At the PBEsol level, HfSrF$_{6}$ (#166) shows a min. optical phonon freq. at Γ (imag. as negative) of -55.95 1/cm, an average high-frequency dielectric constant of 2.430, a mean long-wavelength refractive index of 1.559 and a refractive index difference n$_{e}$ − n$_{o}$ of 0.027.
According to rMS-RPBEl, Sc$_{2}$O (#164) has a volume per atom of 16 Å^3/atom.
At the r2SCAN level, Lu$_{2}$SbTe (#12) shows a density of electronic states g(E) within roughly 0.4 eV on either side of the Fermi level of 0.370 states/eV per atom and a highest zone-center phonon frequency of the computed cell of 163.0 1/cm.
According to r2SCAN, Cd$_{2}$Si$_{2}$PSbAs$_{2}$ (#5) ([010] axis strained uniaxially by +1%) has a volume per atom of 25 Å^3/atom.
At the PBEsol level, CaO$_{2}$ (#63) shows an enthalpy of formation of -2.0 eV atom⁻¹. In experiments on CaO2 (I4/mmm), the formation enthalpy is -157.5 kcal/mol.
According to SOGGA, PbMn$_{4}$Ba$_{2}$Ge$_{3}$ (#38) has a volume per atom of 21 Å^3/atom.
According to HSEsol, SnZnCu$_{2}$SeTe$_{3}$ (#8) (biaxially strained by +1% in the (001) plane) has a volume per atom of 27 Å^3/atom.
According to PET-OMAD-S (machine-learned potential), Zn$_{3}$MgS$_{2}$Te$_{2}$ (#160) (remark: without LO-TO splitting) has a maximum zone-center phonon frequency (no LO-TO splitting) of 341 1/cm.
According to r2SCAN, Pb2AlNbO6 (Fm-3m) has an orientationally averaged effective hole mass (harmonic average) of 0.454 m_0.
At the r2SCAN level, ordered Cs0.5Rb0.5K0.25Na0.75S (Fmm2) shows a ρ$_{calc}$ of 3.034 g/cm3, an average nearest-neighbour interatomic distance of 3.052 Å, a unit cell dimension a of 9.719 Å, a unit-cell edge length b of 9.737 Å, a length of lattice vector c of 15.57 Å and a mean nearest-neighbour (NN) distance of sodium for a coordination number of 4 of 2.876 Å.
At the PBEsol level, Cr2In (I4/mmm) shows an incompressibility of 176 GPa.
At the PBE0 level, GaAl$_{2}$InBAs$_{5}$ (#8) shows a volume per atom of 22 Å^3/atom.
According to r2SCAN, SnZn$_{2}$Te$_{2}$Se$_{2}$ (#3) (P = 6 GPa) has a unit cell dimension a of 5.678 Å, a unit-cell edge length b of 5.570 Å, a length of lattice vector c of 5.686 Å, a ρ$_{calc}$ of 6.121 g/cm3 and an average nearest-neighbour interatomic distance of 2.478 Å.
According to r2SCAN, Al$_{2}$In$_{3}$P$_{3}$As$_{2}$ (#44) (biaxially strained by +2% in the (001) plane) (remark: without LO-TO splitting) has a maximum zone-center phonon frequency (no LO-TO splitting) of 401 1/cm.
According to PET-OMat-S (machine-learned potential), Rb2SnCl2I4 (C2/m) has a min. optical phonon freq. at Γ (imag. as negative) of 10.89 1/cm.
At the r2SCAN level, AuGe (#194) shows a density of electronic states g(E) within roughly 0.2 eV on either side of the Fermi level of 0.317 states/eV per atom, a Fermi-surface average of v$_{F}$ of 11.12 10⁵ m/s, a ħω_p (directional average) of 7.571 eV, an in-plane Drude plasma frequency of 7.693 eV, a Drude plasma energy ħω_p along the c axis of 7.320 eV and a mean ρ$_{0}$ × λ over crystal directions of 10.00 10⁻¹⁶ Ω m².
According to PBEsol+D3(BJ), Rb2K3AgO2Te (Pmm2) (+3% biaxial strain in the (100) plane) has a computed band-gap energy of 1.4 eV.
At the HSE06+D3(BJ) level, BiScSb2S6 (R3m) (remark: without LO-TO splitting) shows a maximum zone-center phonon frequency (no LO-TO splitting) of 342 1/cm.
According to PBEsol, FeMn$_{2}$CrZr$_{2}$ (#12) (remark: doubtful) has an enthalpy of formation of -0.2 eV atom⁻¹.
According to MGGAC, AgCu3O2 (P2) has an orientationally averaged effective hole mass (harmonic average) of 0.486 m_0.
According to PBEsol, Ni$_{2}$CaMgP$_{2}$ (#164) (remark: without LO-TO splitting) has a maximum zone-center phonon frequency (no LO-TO splitting) of 346 1/cm.
According to HISS, HgCu$_{2}$SiSTe$_{2}$Se (#8) ([001], [010] shear strain component = +3.6%) has a computed band-gap energy of 1.3 eV.
At the LDA+SOC level, SiSn (#186) shows a volume per atom of 27 Å^3/atom.
According to LDA, Sn$_{2}$LiI$_{5}$ (#5) has an orientationally averaged effective hole mass (harmonic average) of 0.257 m_0, a G$_{VRH}$ of 9.94 GPa, an E$_{VRH}$ of 25.77 GPa, a ν$_{H}$ of 0.296 and a polycrystalline longitudinal elastic wave velocity v$_{l}$ of 2.565 km/s.
At the HSE06+D3 level, AuPS2 (Cm) (+2.4% uniaxial strain along [001], other dimensions held) shows a computed lowest direct bandgap of 1.215 eV, an E$_{strained}$ − E$_{unstrained}$ of 2.750 meV per atom and an axial stress under uniaxial loading (tensile positive) of 1.651 GPa.
At the HISS+SOC level, Rb2TlI3 (Immm) shows a Debye temperature from elastic constants of 103.5 K.
According to LDA, TiP$_{4}$ (#12) (cell parameters taken from VP$_{4}$) has a density of electronic states g(E) within roughly 0.2 eV on either side of the Fermi level of 0.391 states/eV per atom.
According to vdW-DF3-opt2, InY$_{2}$ (#194) (uniaxial strain ∥ [1-100]: +2.4%, transverse dimensions constant) has a density of electronic states g(E) within roughly 0.2 eV on either side of the Fermi level of 1.402 states/eV per atom.
According to r2SCAN+D4, In4NPSbAs (I-4) has an enthalpy of formation of -0.2 eV atom⁻¹.
According to LDA, TaZrWSi6 (Fmm2) has an enthalpy of formation of -0.4 eV atom⁻¹.
At the HSE06 level, Y$_{2}$S$_{2}$Se (#71) (cell parameters taken from Sc$_{2}$S$_{2}$Se) shows a computed lowest direct bandgap of 2.688 eV.
At the HSE06 level, SnAlLa$_{2}$ (#38) shows an incompressibility of 55 GPa.